PtTaNbTe6 (space group Cm) / DFT-HSE06 (remark: doubtful: it includes the strain energy of another functional's geometry) / energy of formation: -0.50 eV/atom
Rb2NaLaF6 (space group I4/m), (100) slab, 9.5 Å thick layer / HISS / calculated band gap: 7.40 eV
Hf8C4N (space group R-3m), substitutional Bi on the Hf site (3-fold site), 1 in every 16 substituted / r²SCAN+SOC / density of states within about 0.4 eV of the Fermi level: 0.394 states/eV per atom
MoRu3Al2 (space group P4/mmm) / DFT-HSE06 / density of states within about 0.2 eV of the Fermi level: 0.428 states/eV per atom
HfZrS2Se2 (space group Pm), sheet, 1 layer / r²SCAN+D3(BJ) / cleavage energy: 0.34 J/m2
NbV2Mo (space group P4/mmm), (110) slab, 8.7 Å thick layer / DFT-HSE06 (remark: doubtful: it includes the strain energy of another functional's geometry) / surface energy: 2.57 J/m2
Mg2Y3Sc (space group P4/mmm) / HSEsol / density of states within about 0.4 eV of the Fermi level: 0.988 states/eV per atom
NaCaP (space group F-43m) / sX-LDA / calculated band gap: 2.16 eV
Au7Zn (space group Fm-3m), substitutional In on the Zn site, 1 in every 4 substituted / DFT-r2SCAN / density of states within about 0.4 eV of the Fermi level: 0.301 states/eV per atom
TiMo3S6Se2 (space group Pm), neutral Ti-on-Mo antisite (site 3 of 3), relative to the pure elements, supercell of 24 atoms / vdW-DF-C09 (remark: doubtful: it includes the strain energy of another functional's geometry) / defect formation energy: -0.39 eV
Cd2Hg2Se3Te (space group P3m1), substitutional As on the Se site (next to 1 Cd and 3 Hg), 1 in every 12 substituted / DFT-r2SCAN / lattice constant a: 4.407 Å / lattice constant c: 14.56 Å / mean distance from the doped site to its 4 nearest neighbours: 2.567 Å / change in volume per atom: -0.479 %
GeSi2 (space group Fmmm) / vdW-DF2 / calculated widest gap near the Fermi level: 0.244 eV / calculated gap between filled and empty levels: 0.244 eV
Y2ScInN4 (space group Pmm2), neutral Y-site vacancy (site 2 of 2), 32-site supercell / DD-RSH-CAM / calculated widest gap near the Fermi level: 1.539 eV / calculated gap between filled and empty levels: 0.000 eV
Ca3Hf2TaN6 (space group C2/m), (100) surface, 13.9 Å film / DFT-PBEsol / work function: 2.03 eV
Si5C (space group P2/m), substitutional B on the C site, 1 in every 4 substituted / DFT-r2SCAN / lattice constant a: 6.309 Å / lattice constant b: 3.552 Å / lattice constant c: 8.926 Å / mean distance from the doped site to its nearest neighbour: 1.676 Å / change in volume per atom: 0.956 %
SrNi2Si2 (space group I4/mmm) / DFT-PBEsol / volume: 16.1 Å³/atom